First-principles data

Q: What does r2SCAN give for the (110) face of BaPdSi (P213) (remark: on (110), S next to Ba, H to Pd)?
A: The r2SCAN activation energy for dissociation of adsorbed H2S is 0.05 eV and the r2SCAN transition-state energy for H2S dissociation is -0.655 eV.